We ran HSE06 on r2SCAN geometries on a Zn atom (bonded to 4 O at 1.89 to 2.06 Å) in amorphous InGaZnO$_{4}$ cooled from the melt at 3 K/ps (pristine, quenched model 1) (remark: such values missed their lab check; a learned potential made the glass) and found that its ⁶⁷Zn quadrupolar coupling constant C_Q is -24.8 MHz.